{"compound": "a regular Si-Si bond with added 2 H near the interface of SiO2 on Si0.75Ge0.25(001) strained to Si", "system": "1.6 Å into the Si0.75Ge0.25 from interface 1", "method": "r2SCAN", "remark": "one site in one model; includes a wider rearrangement of the stack; its depth differs with its charge; not checked against measurements", "binding energy of 2 H relative to free atoms (positive = bound), in charge state 0 before and after [eV]": 4.48, "E_b(2 H), free-atom reference, positive if bound, E_F at E_V(Si₀.₇₅Ge₀.₂₅) [eV]": 4.48, "E_bind (positive = bound) referenced to 2 H atoms in vacuum, E_F = (E_VBM + E_CBM)/2 of Si₀.₇₅Ge₀.₂₅ [eV]": 4.48, "E_b(2 H), free-atom reference, positive if bound, E_F at E_C(Si₀.₇₅Ge₀.₂₅) [eV]": 4.48}